[PBE0] Ag4Cd2Si2SeSTe6 (space group P1) (remark: doubtful: it includes the strain energy of another functional's geometry): energy of mixing ΔE_mix (reference states: Ag₂CdSiSTe₃ and Ag₂CdSiSeTe₃, both in space group P1) = -3.543 meV atom⁻¹